## low-density amorphous structure of InGaZnO4 at 4.75 grams per cubic centimetre, In atom (neighbours O at 2.06, 2.12, 2.14 and 2.16 Å; nearest metal Zn at 2.89 Å; 1.74 Å from the defect) with the most spin in its sphere at an O vacancy (charge +1; the missing O was bonded to 1 In, 1 Ga and 1 Zn; nearest metals In at 1.7 Å, Zn at 1.9 Å, Ga at 2.7 Å, Zn at 2.9 Å and Zn at 3.6 Å)
LAK on r²SCAN geometries results
remark: a learned potential made the glass; this form is never the stable one in HSE06
s-channel spin population in the atom's projector augmented-wave sphere: 0.071 electrons
spin-up minus spin-down p occupancy of the atom's PAW sphere: 0.073 electrons
d-orbital spin population in the atom's PAW sphere: 0.013 electrons

## 3C-SiC, Si-site Co, charge +1, no free-carrier scattering, 1e20 defects/cm³
PBEsol (partly with r²SCAN force constants) + T-matrix and Boltzmann transport results
remark: the same calculation in r2SCAN missed its lab check on dopants that give free carriers; the defect's scattering is probably a little low; may not be converged in the phonon mesh; from a small supercell, whose images affect the defect strongly
κ_L (300 K, defect IFC perturbation only): 355 W/(m·K)